1. beta-tin Ge (No. 141): PBE mass density 6.262 g/cm³, mean NN distance 2.700 Å, cell parameter a 5.209 Å, lattice constant c 2.839 Å, shortest interatomic distance involving Ge 2.700 Å [experiment: Ge (diamond cubic, Fd-3m): density = 5.35 g/cm³ (given as specific gravity)]
2. rock-salt MgO: PBE+D3(BJ) mass density 3.593 g/cm³, mean NN distance 2.104 Å, cell parameter a 4.208 Å, average nearest-neighbor distance at the 2-coordinate Mg site 2.104 Å [experiment: density = 3.6 g/cm³ (periclase, specific gravity), a = 4.21 Å (face-centered cubic, single crystal)]
3. trigonal PbSi5C3Ge3 (No. 156): PBE mass density 4.801 g/cm³, mean NN distance 2.089 Å, cell parameter a 3.642 Å, lattice constant c 18.11 Å, average nearest-neighbor distance at the 3-coordinate Pb site 2.281 Å
4. BiCuCoSn (P3m1): PBEsol mass density 10.21 g/cm³, cell parameter a 4.057 Å, lattice constant c 5.138 Å, average nearest-neighbor distance at the 6-coordinate Bi site 2.692 Å